Relaxed structures from a DFT study of Al(N(CH3)2)2Cl adsorbed on Al/Ru-terminated RuAl(110)

They can include metastable forms and reference structures, such as a clean host or a free molecule. Learned potentials proposed many of the starting structures, and made any amorphous part.

A slab (Al33C4ClH12N2Ru32), relaxed in rev-vdW-DF2 with the first 32 atoms held:
84
Lattice="10.3674 0 0 -3.4558 9.7744 0 0 0 22.5" pbc="T T F"
Ru 0.864 1.222 6
Al 3.456 1.222 6
Ru 6.048 1.222 6
Al 8.639 1.222 6
Al 0 3.665 6
Ru 2.592 3.665 6
Al 5.184 3.665 6
Ru 7.776 3.665 6
Ru -0.864 6.109 6
Al 1.728 6.109 6
Ru 4.32 6.109 6
Al 6.912 6.109 6
Al -1.728 8.553 6
Ru 0.864 8.553 6
Al 3.456 8.553 6
Ru 6.048 8.553 6
Al 0 0 8.116
Ru 2.592 0 8.116
Al 5.184 0 8.116
Ru 7.776 0 8.116
Ru -0.864 2.444 8.116
Al 1.728 2.444 8.116
Ru 4.32 2.444 8.116
Al 6.912 2.444 8.116
Al -1.728 4.887 8.116
Ru 0.864 4.887 8.116
Al 3.456 4.887 8.116
Ru 6.048 4.887 8.116
Ru -2.592 7.331 8.116
Al 0 7.331 8.116
Ru 2.592 7.331 8.116
Al 5.184 7.331 8.116
Ru 0.873 1.218 10.207
Ru 6.046 1.236 10.196
Al 8.64 1.218 10.223
Al 5.169 3.646 10.231
Al -0.005 3.662 10.192
Ru 2.592 3.662 10.207
Ru 7.767 3.674 10.209
Ru -0.868 6.108 10.203
Al 1.736 6.117 10.223
Ru 4.326 6.107 10.209
Al 6.911 6.116 10.214
Al 3.457 8.55 10.224
Al -1.717 8.566 10.232
Ru 0.848 8.553 10.202
Ru 6.05 8.553 10.212
Al 3.462 1.222 10.303
Al 5.196 0.007 12.207
Al 10.35 0.03 12.32
Al 1.764 2.408 12.282
Al 6.932 2.415 12.3
Ru -0.843 2.486 12.288
Ru 0.825 4.851 12.277
Al 3.42 4.906 12.307
Ru 6.039 4.88 12.287
Al 8.606 4.907 12.34
Ru -2.584 7.34 12.29
Al 0.029 7.302 12.304
Ru 2.615 7.324 12.34
Al 5.199 7.319 12.345
Ru 4.341 9.75 12.337
Ru 4.358 2.508 12.513
Ru -0.872 9.705 12.474
H 7.263 0.074 14.281
H 2.185 7.767 14.289
Al 4.082 0.875 14.507
N 4.101 2.745 14.788
H 1.969 2.791 14.952
H 2.758 4.387 15.046
H 6.187 3.095 15.06
Cl -1.313 9.707 15.061
H 5.17 4.543 15.158
C 6.777 0.25 15.333
C 2.856 3.32 15.328
C 1.826 8.204 15.314
C 5.221 3.467 15.416
H 0.786 7.873 15.427
N 1.954 9.626 15.352
H 6.922 1.314 15.549
H 3.945 9.419 16.012
H 2.471 7.705 16.058
H 2.853 3.252 16.433
H 5.178 3.375 16.519

A slab (Al33C4ClH12N2Ru32), relaxed in rev-vdW-DF2 with the first 32 atoms held:
84
Lattice="10.3674 0 0 -3.4558 9.7744 0 0 0 22.5" pbc="T T F"
Ru 0.864 1.222 6
Al 3.456 1.222 6
Ru 6.048 1.222 6
Al 8.639 1.222 6
Al 0 3.665 6
Ru 2.592 3.665 6
Al 5.184 3.665 6
Ru 7.776 3.665 6
Ru -0.864 6.109 6
Al 1.728 6.109 6
Ru 4.32 6.109 6
Al 6.912 6.109 6
Al -1.728 8.553 6
Ru 0.864 8.553 6
Al 3.456 8.553 6
Ru 6.048 8.553 6
Al 0 0 8.116
Ru 2.592 0 8.116
Al 5.184 0 8.116
Ru 7.776 0 8.116
Ru -0.864 2.444 8.116
Al 1.728 2.444 8.116
Ru 4.32 2.444 8.116
Al 6.912 2.444 8.116
Al -1.728 4.887 8.116
Ru 0.864 4.887 8.116
Al 3.456 4.887 8.116
Ru 6.048 4.887 8.116
Ru -2.592 7.331 8.116
Al 0 7.331 8.116
Ru 2.592 7.331 8.116
Al 5.184 7.331 8.116
Ru 0.871 1.219 10.206
Al 3.455 1.223 10.218
Ru 6.038 1.225 10.206
Al 8.636 1.22 10.216
Al 0 3.666 10.2
Ru 2.597 3.66 10.206
Al 5.193 3.684 10.236
Ru 7.766 3.672 10.207
Ru -0.873 6.115 10.207
Al 1.728 6.113 10.216
Ru 4.328 6.099 10.207
Al -1.743 8.538 10.236
Ru 6.06 8.548 10.207
Ru 0.858 8.561 10.206
Al 3.454 8.553 10.202
Al 6.908 6.112 10.297
Al 5.195 7.324 12.245
Al 5.159 0.017 12.342
Al 10.337 0.015 12.305
Al 1.752 2.427 12.338
Al 6.939 2.424 12.305
Ru -0.838 2.463 12.289
Ru 4.327 2.451 12.299
Ru 0.855 4.856 12.29
Al 3.432 4.91 12.305
Al 8.604 4.912 12.278
Al 0.028 7.312 12.305
Ru 2.589 7.361 12.297
Ru -0.869 9.765 12.298
Ru 4.29 9.768 12.297
Ru 6.009 4.825 12.519
Ru -2.547 7.388 12.519
Al 6.419 6.455 14.522
N 6.132 4.601 14.785
N -2.296 7.344 14.785
H 8.165 3.95 14.911
H -0.997 5.65 14.905
H 4.585 3.162 15.023
H -1.464 9.286 15.027
H 4.041 4.867 15.115
H -0.2 7.217 15.146
H -3.253 9.221 15.117
H 6.958 2.672 15.15
C -1.128 6.647 15.347
C 7.181 3.737 15.35
C 4.851 4.178 15.383
C -2.331 8.692 15.385
Cl 4.858 7.556 15.575
H 7.241 3.87 16.448
H -1.23 6.544 16.444
H 4.931 4.15 16.487
H -2.278 8.624 16.488
